Computed values

monoclinic hafnium oxide (No. 14), Ni at the Hf position, charge 0, spin 1, about C1 symmetry, nucleus: O with 1 Ni at 1.86 Å and 2 Hf at 2.05 to 2.12 Å, 1.86 Å from the atom with the most spin; r2SCAN on HSE06 geometries (remark: the ground state is unsure; in a test radical the isotropic part was over 25% off the all-electron value); a_iso(¹⁷O) -4.11 MHz; anisotropic part b of the ¹⁷O hyperfine interaction (A∥ = a_iso + 2b) 2.23 MHz
low quartz (silica), As at the Si position adjacent to a F interstitial, charge +1, spin 1/2, about C1 symmetry, nucleus: O with 2 Si at 1.65 Å, 1.93 Å from the atom with the most spin; DD-PBE0 on HSE06 geometries; a_iso(¹⁷O) -135 MHz; anisotropic part b of the ¹⁷O hyperfine interaction (A∥ = a_iso + 2b) -67.2 MHz; CQ(¹⁷O) 7.30 MHz; Voronoi atomic spin population ρ 0.388 electrons